{"compound": "ilmenite-type LiNbO3", "method": "MACE-MPA-0 (machine-learned potential)", "relative total energy (R-3c phase taken as zero) [meV per atom]": -19.34}